MgCdGe₂P₄ (space group I4̄) by Boltzmann equation in r2SCAN+rVV10 -> share of the lattice thermal conductivity that is tunnelling between modes at 300 K by the Boltzmann equation in r2SCAN 0.54 %, ratio of the lattice thermal conductivity in r2SCAN with dispersion forces at 300 K in the best direction to that in the worst 1.09, lattice thermal conductivity in r2SCAN with dispersion forces at 300 K in the worst direction 12.7 W/(m K), mean width of the phonons, as a share of their frequency, in r2SCAN with dispersion forces at 300 K 0.7 %, mean lattice thermal conductivity at 300 K by the Boltzmann equation in r2SCAN 13.47 W/(m K)
Na₃BeAlSi₂O₈ (space group P2₁2₁2) by DD-r2SCANH -> excess of the least direct gap over the band gap by DD-r2SCANH 0.00 eV
BaGaAlO4 (space group C2) by DFT-r2SCAN -> calculated least direct gap 4.30 eV
SrNi4O8 (space group R-3m), (0001) surface by r2SCAN+U -> surface energy 0.82 J/m2
UMoO₅ (space group Pcca) by r2SCAN+U -> net moment 0.00 μB/atom
Mn₄Fe₂Ga₃ (space group I4/mmm) by DFT-r2SCAN -> bulk modulus 108 GPa
Ti₈C₃N₄ (space group R3̄m) by DFT-r2SCAN -> mean ε2 of the transitions between bands from 800 to 2500 nm 31.7, mean absorption of a small sphere in water from 700 to 1350 nm 6.0 μm² per μm³, mean absorption of a small sphere in water from 400 to 700 nm 17.9 μm² per μm³
Hg₁₂Ga (space group Im3̄) by DFT-r2SCAN -> energy of formation 0.03 eV/atom